Calculated properties

Q: What does r2SCAN+rVV10//rev-vdW-DF2 give for the reaction Rh(acac)(CO)2(g) + 3 (CH3)2NNH2(g) → Rh(s) + 3 CH3NCH2(g) + 3 HCN(g) + 4 CO(g) + 13/2 H2(g) (acac: acetylacetonate) (remark: this method missed its lab check, putting depositions too far uphill)?
A: The electronic reaction energy is 11.28 eV, the reaction free energy with each gas at 1 bar (200 °C) is 0.70 eV, the reaction free energy with each gas at 1 bar (300 °C) is -1.09 eV and the reaction free energy with each gas at 1 bar (400 °C) is -2.88 eV.

Task: estimate the LAK result for Al_Hf in a-HfO2 between ruthenium electrodes with (0001) surfaces (site coordinated to 5 O and 3 Ru, 2.6 Å from the electrode's surface plane at interface 1, 10.5×10¹³ cm⁻²) (remark: one site in one model; includes another atom's leaving its site).
Answer: number of Bader electrons that the electrode gains from the defect -0.45 and Bader charge of the Al atom 2.58 e

Q: What does r2SCAN+rVV10 give for RuO4 adsorbed on dried amorphous SiO2, with strained, exposed Si and 1.4 free OH per nm² (coverage 0.69 per nm², intact) (remark: one small patch, and a learned potential made the glass; the surface is metastable, as it has a lower form)?
A: The deformation energy of the surface is 1.31 eV, the deformation energy of the adsorbate is 0.71 eV, the interaction energy of the deformed adsorbate and surface is -2.93 eV, the nonlocal dispersion term of the adsorption energy is -0.32 eV, the zero-point energy change on adsorption is 0.05 eV and the highest harmonic wavenumber of the adsorbate is 986 cm-1.

Q: What does r2SCAN+rVV10 give for the reaction H2(g) + CH3* → H* + CH4(g) (exchange with a surface group; the molecule's H atom bonds to the surface group's C atom, and the rest of the molecule stays on the surface) at a surface Ga atom on otherwise H-covered GaN(0001) (H on three top atoms in four, a neighbouring Ga bears H, 1.05 nm² cell)?
A: The Bader charge of the reacting Ga atom at the transition state is 1.61 e and the Bader charge of the reacting C atom at the transition state is -0.48 e.

Q: What does ωB97M-V//ωB97X-D3(BJ) give for removal of one neutral bromine atom from gaseous SiH2Br2⁻ to leave SiH2Br⁻ (remark: not checked against measurements)?
A: The dissociation energy at 0 K is 2.50 eV.

Q: What does rev-vdW-DF2//r2SCAN+rVV10 give for the reaction O-H* + MoO2Br2 → O-MoO2Br* + HBr at a full inhibitor layer of bis(dimethylamino)dimethylsilane (bound by SiMe2(NMe2)2 + H* → SiC4H12N* + C2H7N; 1.8 per nm²) on non-crystalline Al2O3 with 7.2 surface OH groups per square nanometer (1.11 nm² periodic slab model) (remark: not checked against measurements; one patch of a glass that a learned potential made; the slab has a lower form)?
A: The reaction energy (from the separated reactants to the separated products) is -0.05 eV.

Task: estimate the rev-vdW-DF2 result for the band of the antisymmetric N-H stretch of weakly hydrogen-bonded NH2 bonded to Si (7 modes per cell) at the reacting site before the step N-H* + MoF6 → N-MoF5* + HF on β-Si3N4(0001) with surface densities of 6.0 nm⁻² for NH2 and 6.0 nm⁻² for NH (slab model with a cell area of 1.5 nm²) (remark: not checked against measurements).
Answer: infrared intensity (per cell, field normal to the surface) 25 km/mol

Task: estimate the DFT (PBEsol) result for the Σ65 (11 3 0)[001] symmetric tilt grain boundary in bcc W (remark: the same calculation in r2SCAN missed its lab check).
Answer: grain boundary energy 2.625 J/m²

Q: What does rev-vdW-DF2 on r2SCAN+rVV10 geometries give for one H2 molecule in amorphous phase of ZrO2 (diffusion bottleneck of a single cell, in an Zr4O4 ring, centered 1.66 Å from the closest atom of the guest-free glass, closest contact d(H–O) = 1.57 Å) (remark: not checked against measurements; a learned potential made the glass; for the intact gas, which may also react with the glass)?
A: The barrier to permeation (highest point of the easiest path through the glass, relative to the free gas) is 2.09 eV and the barrier to diffusion (highest point of the easiest path through the glass, relative to the lowest site) is 1.71 eV.

Task: estimate the HSE06 on r2SCAN geometries result for an O atom (bonded to 1 Ga and 2 Zn; 2.81 Å from the defect) at interstitial H (charge +1; as a hydroxyl; nearest metals In at 2.3 Å, Zn at 2.4 Å, Zn at 2.4 Å, Ga at 2.7 Å and In at 2.8 Å) in InGaZnO4 quenched into the amorphous state at 3 K ps⁻¹ (remark: such values missed their lab check; a learned potential made the glass; includes a lasting rearrangement of the glass).
Answer: quadrupole coupling C_Q of ¹⁷O 3.71 MHz

Q: What does r2SCAN meta-GGA give for Bi-doped SiGe (F-43m, 8.7×10²⁰ cm⁻³, 3.7% of Si sites substituted) (ordered alloy host at its undoped r2SCAN lattice constants, with a periodic neutral impurity array) (remark: not checked against measurements)?
A: The change from spin-orbit coupling in the Fermi level's depth in the band (undoped host with as many electrons in rigid bands) is 0.000 eV.

Q: What does G₀W₀@r2SCAN + r2SCAN relaxation energies give for interstitial W in HfZrO4 (space group P-1) (an ordered alloy) (remark: a lower state may be missing; spin-orbit coupling matters here, and is left out; less sure for a partly filled d or f shell; an unsure finite-size correction; the host's gap may be too narrow; not converged with the cell's size; not checked against measurements)?
A: The transition level above valence band (+6/+5) is 1.06 eV, the transition level above valence band (+5/+4) is 1.88 eV and the transition level above valence band (+4/+3) is 2.37 eV.

Q: What does r2SCAN meta-GGA give for B substituting for Si at the coincidence interface of Si-terminated CoSi2(111) with N-terminated WC-type TaN(0001) (one solute atom per 0.86 nm², matched at 7:12 surface cells, rotated by 10.9°, TaN strained by -2.2% and -2.2%) (remark: this method missed its lab check; an idealized interface, with no sites tried inside the TaN; a lower structure may exist; the clean interface may be only metastable; the conductor would break within itself first; the fracture surfaces are metastable)?
A: The Rice-Wang change in the work of separation per solute atom (negative if embrittling) (solute on the CoSi2 fracture surface) is 0.42 eV and the change in the work of separation per area (solute on the CoSi2 fracture surface) is 0.08 J/m².

Task: estimate the DD-RSH-CAM result for a boron interstitial defect in CuAu-ordered Ga0.5Al0.5As (space group P-4m2) (ordered phase of the alloy) (remark: a lower state may be missing; a charge may not be stable; a further charge may be stable; this method missed its lab check).
Answer: highest stable charge 3 e and lowest stable charge -2 e

Task: estimate the B2GP-PLYP-D3(BJ)//ωB97X-D3(BJ) result for the reaction SbFCl(g) + e⁻ → SbF⁺(g) + Cl(g) + 2e⁻ (remark: not checked against measurements).
Answer: thermochemical threshold energy at 0 K 11.85 eV

Task: estimate the r2SCAN meta-GGA result for GaAs (space group F-43m) (under a constant hydrostatic pressure of 4 GPa, in tension along [100], other stresses relaxed, stress and strain counted from the hydrostatic state) (remark: on a coarse k-mesh that may miss the band edges).
Answer: band gap (at r2SCAN's highest stress) 0.00 eV